First-principles data

Task: estimate the DFT (r2SCAN) result for α-lithium antimonide.
Answer: average on-site force constant of Li 37 N/m and average on-site force constant of Sb 84 N/m